Simulation summary

rhombohedral SrPbSn₂O₆ (strontium lead tin oxide) (space group No. 146) / LDA (remark: doubtful: it includes the strain energy of another functional's geometry) / energy of mixing from PbSnO3 and SrSnO3 in the R-3 structure: 1.555 meV/atom